Calculations on migration of Fe atoms along the symmetric Σ7 [1̄11] tilt grain boundary on the (321) plane in fcc Al with PBEsol (remark: the same calculation in r2SCAN missed its lab check; metastable, as the host can rebuild around the defect) yield a segregation energy from its most stable site in bulk Al (negative if bound) of -1.00 eV.